Calculated properties

crystal & symmetry & functional & total energy with respect to the C2/m-ordered phase [meV atom⁻¹] \\
\hline
MgZnO2 & C2 & rigid-ion Morse (force field) & 0.273 \\